Calculated properties

Task: estimate the PBEsol result for La2AgCd3 [P-6m2].
Answer: density of electronic states g(E) within roughly 0.2 eV on either side of the Fermi level 0.718 states/eV per atom, Hill shear modulus 27.98 GPa, isotropic Young's modulus in the Voigt–Reuss–Hill (VRH) scheme 72.15 GPa, directionally averaged bare plasma frequency 3.511 eV, bare in-plane plasma frequency ωp,ab 3.086 eV and c-axis Drude plasma frequency 4.236 eV

Q: What does LDA (VWN) give for Ni2AgGa2 [P-3m1]?
A: The density of electronic states g(E) within roughly 0.2 eV on either side of the Fermi level is 0.466 states/eV per atom.

Task: estimate the MGGAC result for BaRu2O6 [No. 162] (on the lattice of CaRu2O6).
Answer: density of electronic states g(E) within roughly 0.2 eV on either side of the Fermi level 0.560 states/eV per atom

Task: estimate the rev-vdW-DF2 result for LaTaSi [P4/nmm] (on the lattice of LaZrSi).
Answer: density of electronic states g(E) within roughly 0.2 eV on either side of the Fermi level 0.951 states/eV per atom

Task: estimate the HISS result for TaTiSi [No. 189].
Answer: density of electronic states g(E) within roughly 0.2 eV on either side of the Fermi level 0.369 states/eV per atom

Task: estimate the r²SCAN+rVV10 result for Ca2RhNiZn [No. 44].
Answer: density of electronic states g(E) within roughly 0.2 eV on either side of the Fermi level 0.420 states/eV per atom

Q: What does HSE03 give for SrRuRhP2 [No. 119]?
A: The density of electronic states g(E) within roughly 0.2 eV on either side of the Fermi level is 0.270 states/eV per atom.

Task: estimate the SOGGA result for LuCoSi [P4/nmm].
Answer: density of electronic states g(E) within roughly 0.2 eV on either side of the Fermi level 0.765 states/eV per atom

Task: estimate the optB88-vdW result for Sn5Ge2Si3 [Imm2].
Answer: density of electronic states g(E) within roughly 0.2 eV on either side of the Fermi level 0.113 states/eV per atom

Task: estimate the r²SCAN-L result for NiSn2 [No. 225].
Answer: density of electronic states g(E) within roughly 0.2 eV on either side of the Fermi level 0.394 states/eV per atom

Q: What does vdW-DF3-opt2 give for Au4Ag3 [I4/mmm]?
A: The density of electronic states g(E) within roughly 0.2 eV on either side of the Fermi level is 0.299 states/eV per atom.

Task: estimate the revTPSS result for ZrMoN [No. 129] (at 4 GPa).
Answer: density of electronic states g(E) within roughly 0.2 eV on either side of the Fermi level 0.417 states/eV per atom

Task: estimate the LDA result for InTiGa2 [No. 123].
Answer: density of electronic states g(E) within roughly 0.2 eV on either side of the Fermi level 0.616 states/eV per atom, average band velocity magnitude at EF 5.155 10⁵ m/s, single-crystal elastic constant C11 108.9 GPa, single-crystal elastic constant C12 122.8 GPa, single-crystal elastic constant C13 75.77 GPa and single-crystal elastic constant C33 167.3 GPa

Q: What does WC give for CaAg3Zn2 [No. 65]?
A: The density of electronic states g(E) within roughly 0.2 eV on either side of the Fermi level is 0.441 states/eV per atom.

Q: What does AM05 give for VPd [No. 51] (+1.5% uniaxial strain along [100])?
A: The density of electronic states g(E) within roughly 0.2 eV on either side of the Fermi level is 1.250 states/eV per atom, the average band velocity magnitude at EF is 2.715 10⁵ m/s, the strain-induced change in total energy is 2.718 meV atom⁻¹ and the uniaxial stress (tension positive) is 4.276 GPa.

Task: estimate the optPBE-vdW result for Mo2CuB2 [No. 71].
Answer: density of electronic states g(E) within roughly 0.2 eV on either side of the Fermi level 0.384 states/eV per atom